PBEsol gives HgCd2STe2 [#44] (uniaxial [001] strain of -1.6%) (remark: doubtful: the gap is so narrow that the bands may be crossed or inverted) a theoretical smallest valence-to-conduction band gap at the same k-point of 0.090 eV.

optB86b-vdW predicts that Sn3WTe8 [#187] (keeping the WMo3Te8 lattice) has a near-Fermi-level density of states (DOS, window half-width ≈ 0.4 eV) of 0.603 states/eV per atom.

PBE+D3(BJ) gives ReTaS2Se2 [#156] a near-Fermi-level density of states (DOS, window half-width ≈ 0.2 eV) of 0.726 states/eV per atom, a degree of spin polarisation around EF of 9.00 % and a maximum spin magnetic moment on a single atom of 0.205 Bohr magnetons.

optB88-vdW predicts that WTiZrSi6 [#3] has an average volume per atom of 15.0 A^3/atom.

PBEsol gives WTiSi4 [#38] (-3.6% [001] uniaxial strain, lateral dimensions fixed) a near-Fermi-level density of states (DOS, window half-width ≈ 0.2 eV) of 0.478 states/eV per atom, an energy relative to the unstrained structure of 17.09 meV/atom and a tension-positive uniaxial stress of -11.59 GPa.

PBE predicts that B20 NiSi [P213] has an electronic density of states at the Fermi level N(EF) of 0.314 states/eV per atom.

MACE-MPA-0 (machine-learned potential) predicts that wurtzite BeTe [P63mc] has a formation energy per atom of -0.39 eV per atom.

revPBE predicts that InScN2 [#166] (remark: doubtful: it includes the strain energy of another functional's geometry) has a formation energy per atom of -0.63 eV per atom.